First-principles data

crystal & space group & system & functional & remark & result \\
\hline
monoclinic Nb2Ta3TiN6 & No. 6 & neutral missing Nb atom (VNb) (site 1 of 2), supercell size: 24 atoms & PBEsol & doubtful: the average over energy may be far from the value at the Fermi level itself, and can even change the other way & D(E) averaged from about 0.4 eV below to about 0.4 eV above E_F 0.314 states/eV per atom \\
In & R-3m & (10-11) surface, 8.6 Å film & PW91 & doubtful & D(E) averaged from about 0.2 eV below to about 0.2 eV above E_F 0.504 states/eV per atom \\
hexagonal TaZnNa2O4 & No. 187 & N-for-O substitution (NO) (next to 3 Ta), with 6.25% nitrogen & r2SCAN & doubtful & D(E) averaged from about 0.4 eV below to about 0.4 eV above E_F 0.116 states/eV per atom \\
(100) monoclinic WGeSi surface & No. 12 & 8.0-Å-thick slab & PBEsol & - & surface energy per unit area 2.19 J/m2 \\